DFT results

1. Pt2PdFe9 in P4/mmm: PBEsol+DMFT largest long-lived d-shell local moment in the paramagnetic state 2.126 Bohr magnetons, largest unscreened (instantaneous) d-shell local moment 2.551 Bohr magnetons
2. K2NbBr4I2 in I4/mmm: PET-OMat-S (machine-learned potential) (remark: without LO-TO splitting) highest-frequency Γ mode without LO–TO splitting 225 cm^-1
3. BaCaMg4As4 in Cmmm: PET-OMAD-S (machine-learned potential) mean atomic volume 23.9 A^3/atom
4. LaNa3Te3 in R-3, no. 148: DFT-PBEsol calculated minimum direct energy gap 2.317 eV
5. Ca2YRuO6 in C2/m, no. 12: DFT-PBEsol (remark: not the ground state) mean atomic volume 12.7 A^3/atom
6. Mg3ZnPb2S4Se2 in P1, no. 1, -0.75% (001) biaxial strain: PET-OMat-S (machine-learned potential) mean atomic volume 26.9 A^3/atom
7. Ca8Pd5AuZn2 in Fmm2, Fmm2 order with 17% unlike pairs: mBEEF DOS within ~0.4 eV of E_F 0.417 states/eV per atom
8. InAl5P2As4 in Cm, on the lattice of InAl5P2Sb4: DFT-HSE06 calculated minimum direct energy gap 1.297 eV